r2SCAN-D4/SMD//B3LYP-D4 with no outer waters gives the reaction [NbO(OH)3(H2O)2] + C2H4O2 ⇌ [NbO(C2H3O2)(OH)2(H2O)] + 2 H2O in aqueous solution (ligand, in any protonation state: acetate) (remark: not checked against measurements, and ωB97M-V/SMD's mean absolute error on binding constants is 8.1 log units) a log K value for the reaction at 25 °C of 2.9. HSE06 ΔSCF on r2SCAN geometries gives zirconium on the titanium site in rutile (TiO2) (charge 0, atom: O with 2 Ti at 1.93 to 1.95 Å and 1 Zr at 2.07 Å, 2.1 Å from the defect) (remark: such values missed their lab check) an O 1s core-level shift relative to the perfect crystal of 0.00 eV. RPBE gives an isolated Mo adatom on Ta(110) with 25% Ru in the top layer (remark: the same calculation in r2SCAN+rVV10 missed its lab check on metal adatoms; the added element's arrangement is assumed) an adatom adsorption energy E_ads (gas-phase atom as zero, negative if bound) of -4.608 eV. r²SCAN predicts that an O vacancy with added 2 H near the interface of amorphous SiO2 on amorphous InGaZnO4 (0.8 Å into the amorphous InGaZnO4 from interface 1) (remark: one site in one model; shallow levels aren't counted; the passivant doesn't stay bonded at the defect; includes a wider rearrangement of the stack; its depth differs with its charge) has a stable charge state across the a-InGaZnO4 band gap of 4 e. r2SCAN+rVV10//rev-vdW-DF2 gives the dissociation of adsorbed CH3CHC into adsorbed CH3CC and H on the Al/Co-terminated CoAl(110) surface (remark: not checked against measurements; the slab's lower magnetic state isn't used) a reaction energy with each species adsorbed separately of -0.23 eV. r2SCAN-D4/SMD//B3LYP-D4 with no outer waters gives the aqueous conversion of [In(C3H4N2)(OH)(H2O)4]²⁺ (octahedral, singlet, ligand bound by 1 ring N, protonated at ring N) to [In(C3H4N2)(OH)(H2O)5]²⁺ (pentagonal bipyramidal, singlet, ligand bound by 1 ring N, protonated at ring N) (balanced by liquid water; ligand, in any protonation state: imidazole) (remark: not checked against measurements) a standard Gibbs energy change (ΔG°, 25 °C) of 13.0 kJ mol⁻¹. r2SCAN-D4//ωB97X-D3(BJ) predicts that the gas-phase ion-pair formation e⁻ + MoCp(NH2) → MoCp⁺ + NH2⁻ + e⁻ (remark: not checked against measurements) has a 0 K thermochemical threshold energy of 9.48 eV. rev-vdW-DF2//r2SCAN+rVV10 predicts that the reaction O-H* + MoCl5 → O-MoCl4* + HCl at a full inhibitor layer of CF3C2H4SH (bound by CF3C2H4SH + OH* → C3H4SF3* + H2O; 2.7 per nm²), less one molecule per cell, on amorphous Al2O3 with 7.2 OH per nm² (1.11 nm² cell) (remark: not checked against measurements; an unconfirmed saddle; one patch of a glass that a learned potential made; the slab has a lower form) has a saddle-point energy relative to the isolated reactants of -0.23 eV, a surface reaction barrier starting from the adsorbed state of 1.53 eV and a ΔETS = ETS(with inhibitor) − ETS(without inhibitor), best site on each surface of 0.78 eV.